[SevenNet-0 (machine-learned potential)] CuBaAs (space group P-6m2): lowest optical phonon at the zone centre (negative if imaginary) = 83.11 cm⁻¹
[PET-OMAD-S (machine-learned potential)] cubic Al2PtLi (space group Fm-3m), on the lattice of LiPtGa2: lowest optical phonon at the zone centre (negative if imaginary) = 179.8 cm⁻¹